Calculations on Zn2AgBiO4 in Pmc21 with PBE+D3 yield a DOS within ~0.4 eV of E$_{F}$ of 0.316 states/eV per atom.
With WC, we obtain for Ta3AlC2 in P63/mmc (+2% biaxial strain in the (0001) plane) a DOS within ~0.4 eV of E$_{F}$ of 0.268 states/eV per atom.